Calculated properties

| Crystal | System | Functional | Remark | Passivation reaction energy referenced to O2 molecules, with the Fermi level at midgap of 4H-SiC (negative = exothermic) [eV] | Passivation reaction energy (negative if exothermic) from H2O, releasing H2 (Fermi level at mid-gap of 4H-SiC) [eV] |
|---|---|---|---|---|---|
| C dangling bond with three Si neighbors and an added O atom near the polar 4H-SiC/SiO2 interface | at a depth of 1.0 Å in 4H-SiC, measured from interface 2 between its C face (000-1) and SiO2 | HISS | one site in one model; the site was built around H, so may be tight; a lower structure may be missing; not checked against measurements | -0.92 | 1.83 |